Computed values

According to DFT-PBEsol, a (100)-oriented tetragonal BaAg2GaGe surface (space group P4/nmm) (9.1 Å thin film) has an electron work function of 3.62 eV.

According to MS-B86bl, the (110) surface of MnAgAl2 (space group P4/mmm) (5.9 Å film) has an electron work function of 4.48 eV.

At the r²SCAN+D3(BJ) level, a free-standing 2D crystal of monoclinic MoReS3Se (space group P2/m) (thickness of 3 layers) (remark: doubtful) shows an electron work function of 4.69 eV.

According to r²SCAN+SOC, a (110)-oriented tetragonal MoRuAl surface (space group I4mm) (6.2 Å thin film) has an electron work function of 4.51 eV.